First-principles data

When H2CdGeO4 (Pm) (-3% biaxial strain in the (001) plane) is calculated with r2SCAN, the average electron effective mass is 0.28 m₀.
We ran PBE on Ga2AlP2As (I-4m2) and found that its average electron effective mass is 0.11 m₀.
We ran PBE on ZrO2 (Pca21) (-2.4% biaxial strain in the (100) plane) and found that its average electron effective mass is 1.19 m₀.
We ran r2SCAN on Sc3InN4 (Cmmm) (+2% uniaxial strain parallel to [001]) and found that its average electron effective mass is 0.36 m₀.